Within r2SCAN+rVV10, tetragonal Cs2GeClF5 in I4mm, tetragonal is found to have a net moment of 0.00 μB/atom. Within r²SCAN, β-LaSc3(BO3)4 is found to have a net moment of 0.00 μB/atom.